Calculated properties

Within HSE06, a substitutional vanadium impurity at the titanium site in rutile titania (charge 0, spin 1/2, about C2v symmetry, nucleus: Ti with 6 O at 1.90 to 2.01 Å, 2.92 Å from the atom with the most spin, mean of 2 alike) (remark: hardly checked against measurements for such a metal; its structure isn't quite that of the measured centre) is found to have a principal ⁴⁷Ti hyperfine value (smallest in size) of -5.01 MHz, a principal ⁴⁷Ti hyperfine value (middle in size) of -5.46 MHz, a principal ⁴⁷Ti hyperfine value (largest in size) of -5.73 MHz and a core-polarization part of the isotropic ⁴⁷Ti hyperfine coupling of 0.19 MHz.
A substitutional platinum impurity at the titanium site in tetragonal strontium titanium oxide (charge -1, spin 1/2, about C1 symmetry, nucleus: Ti with 6 O at 1.81 to 2.06 Å, 3.94 Å from the atom with the most spin) was studied in HSE06 (remark: hardly checked against measurements for such a metal; some of the distortion may be the host's own), where its principal ⁴⁷Ti hyperfine value (smallest in size) equals -5.31 MHz, its principal ⁴⁷Ti hyperfine value (middle in size) equals -5.98 MHz, its principal ⁴⁷Ti hyperfine value (largest in size) equals -10.9 MHz and its core-polarization part of the isotropic ⁴⁷Ti hyperfine coupling equals 3.24 MHz.